F7 Th1 Tl3 (Cmcm, no. 63) by r²SCAN+rVV10 => net magnetization 0.00 Bohr magnetons per atom
Cs1 P2 S7 V1 (C2, no. 5) by DFT-r2SCAN => crystal density 2.72 g/cc, formation energy with respect to competing phases -35 meV atom⁻¹, energy of cohesion 3.77 eV atom⁻¹
Dy2 Ge1 I2 (P$\bar{3}$m1, no. 164) by DFT-HSE06 (remark: 4f levels left out) => computed smallest valence-to-conduction band separation at the same k-point 0.89 eV
Eu2 Mg1 Si2 (P4/mbm, no. 127) by DFT-r2SCAN => volume 24.4 Å³ per atom
ZnInNTe (Pna21) by DFT-r2SCAN => crystal density 6.38 g/cc, energy of cohesion 2.97 eV atom⁻¹
ScTiSb (I4/mmm) by DFT-PBE => crystal density 5.64 g/cc, formation energy with respect to competing phases -35 meV atom⁻¹, energy of cohesion 4.73 eV atom⁻¹, electronic density of states at the Fermi level N(E$_F$) 1.13 per eV per atom
Al1 As2 Be1 Cs1 (I$\bar{4}$m2, no. 119) by r²SCAN+rVV10 => volume 24.0 Å³ per atom
Li1 Ni1 P1 (P4/nmm, no. 129) by DFT-r2SCAN => net magnetization 0.00 Bohr magnetons per atom
B2 Hg1 S4 (I$\bar{4}$, no. 82) by r²SCAN+rVV10 => volume 17.1 Å³ per atom
WICl3 (Cmmm) by HSEsol => net magnetization 0.00 Bohr magnetons per atom
Li1 O1 Rb1 (Pnma, no. 62) by DFT-HSE06 => computed smallest valence-to-conduction band separation at the same k-point 3.90 eV
Ag2 Ga1 In1 S4 (I$\bar{4}$, no. 82) by DFT-HSE06 => computed smallest valence-to-conduction band separation at the same k-point 1.86 eV
Ag1 B1 S2 (I$\bar{4}$2d, no. 122) by DD-r²SCANH with spin-orbit coupling => computed VBM–CBM gap 3.23 eV
Tl4PbTe3 (R-3m) by r²SCAN+rVV10 => net magnetization 0.00 Bohr magnetons per atom
Cu2 Mn2 Ni1 (C2/m, no. 12) by DFT-r2SCAN => maximum magnetic moment on an individual atom 3.68 μB, saturation magnetization 0.00 T, magnitude of the spin polarization at the Fermi level 0.0 %, ferromagnetic stabilization energy relative to the lowest competing magnetic order -125 meV per magnetic atom
Cu1 La1 Se2 (P2$_1$/c, no. 14) by r²SCAN+rVV10 => heat of formation -1.55 eV atom⁻¹
K1 O2 V1 (I$\bar{4}$2d, no. 122) by r²SCAN+rVV10 => heat of formation -2.27 eV atom⁻¹
F4 Mn1 Rb1 (P2$_1$/c, no. 14) by DFT-r2SCAN (remark: the magnetic order is undecided) => maximum magnetic moment on an individual atom 3.24 μB, saturation magnetization 0.51 T, ferromagnetic stabilization energy relative to the lowest competing magnetic order 0.0 meV per magnetic atom; vs expt.: F4 Mn1 Rb1 (phase not stated): ordered moment 2.97 μB (for Mn, 1.5 K, neutron powder diffraction)
B6 Ce1 (Pm$\bar{3}$m, no. 221) by DFT-r2SCAN (remark: the magnetic order is undecided) => maximum magnetic moment on an individual atom 0.95 μB, saturation magnetization 0.00 T, magnitude of the spin polarization at the Fermi level 0.0 %; vs expt.: ordered moment 0.7 μB (CaB6 type, for Ce, 1.3 K)
P1 S1 U2 (C2/c, no. 15) by DFT-r2SCAN => computed VBM–CBM gap 0.00 eV
Rb7Pt6Sb4 (R-3m) by r²SCAN+rVV10 => crystal density 7.46 g/cc, energy of cohesion 3.56 eV atom⁻¹, electronic density of states at the Fermi level N(E$_F$) 0.42 per eV per atom
MgCo6P4 (P-6m2) by DFT-PBE => crystal density 6.65 g/cc, energy of cohesion 4.78 eV atom⁻¹, electronic density of states at the Fermi level N(E$_F$) 0.67 per eV per atom
Ga1 H3 Rb2 (R3m, no. 160) by DFT-r2SCAN => crystal density 2.69 g/cc, formation energy with respect to competing phases 39 meV atom⁻¹, energy of cohesion 2.14 eV atom⁻¹
N1 W1 (Fm$\bar{3}$m, no. 225) by DFT-r2SCAN => net magnetization 0.00 Bohr magnetons per atom